formula, method, remark, result
R-3m LiPb(11-20) grown on Immm K2PtS2(011), r2SCAN+rVV10, -, shortest film–substrate distance 2.45 angstrom; interface dipole 1.58 eV
VZn3/α-Ga2O3(11-20) stack, r²SCAN, -, γ_int 0.28 J/m2
P-3m1 Ca(OH)2(0001) grown on Fm-3m Rh(111), r2SCAN+rVV10, an idealized interface; this method failed its lab check, clamped-ion inverse interface capacitance -0.8 m²/F; ΔEOT (frozen ions) -0.3 angstrom
Sb(0001) on Ti-terminated Ti3SiC2(0001), r2SCAN+rVV10, -, work of separation W_sep 2.10 J/m2; θc 0 degrees; interface distance d_int 2.35 angstrom
F-43m CdSe(110) on Fd-3m Mg2GeO4(110), r2SCAN+rVV10, -, work of separation W_sep 1.32 J/m2; shortest film–substrate distance 2.13 angstrom; interface dipole -0.67 eV
R32 Ga7Te10(01-12) on top of Pnma SrZrO3(001), r2SCAN+rVV10 with HSE06 band edges, -, valence band step from the substrate to the film 2.88 eV; conduction band step from the substrate to the film -0.93 eV
P-3m1 CaCd2P2(10-11) grown on Pm-3m SrZrO3(100), r2SCAN+rVV10, -, work of separation W_sep 1.23 J/m2; shortest film–substrate distance 2.34 angstrom; interface dipole 1.28 eV
"Sc5Si3/Si(001) stack, with interfacial In", r2SCAN with HSE06 band edges, this method failed its lab check, n-SBH 0.17 eV; p-SBH 0.95 eV
ScPd on O-terminated diamond(001), r2SCAN with HSE06 band edges, this method failed its lab check, n-SBH 3.15 eV; p-SBH 2.15 eV
Pm-3m ZrIr3(100) grown on Cmcm V2B3(010), r2SCAN+rVV10, -, work of separation W_sep 5.54 J/m2; shortest film–substrate distance 2.31 angstrom; ΔΦ (film relative to the substrate) 0.97 eV
"Sc5Si3 on Si(001), with segregated B", r²SCAN, -, γ_int 0.80 J/m2
"crystalline Ta3ZrC4 gate electrode on amorphous HfO2, with 4.5 O/nm² at the interface", r²SCAN, a learned potential made the glass; this method failed its lab check, WF_eff 3.817 eV
NiSb/diamond(110) stack, r²SCAN, -, γ_int 4.31 J/m2
F-43m BN(110) grown on Fm-3m Ag(110), r2SCAN+rVV10, this method missed its lab check, "film ε∞,zz (z along the surface normal) 4.48"
P-4m2 InGaP2(100) [zincblende (110)] grown on I-42d AgAlS2(101), r2SCAN+rVV10, -, work of separation W_sep 0.75 J/m2; shortest film–substrate distance 2.40 angstrom; interface dipole -0.28 eV
monolayer WSe2 on Ti(11-20), r2SCAN+rVV10 with HSE06 band edges, "the sheet didn't stay whole; this method failed a lab check: a barrier's change between two contacts, against spectra", n-SBH 0.669 eV; p-SBH 1.08 eV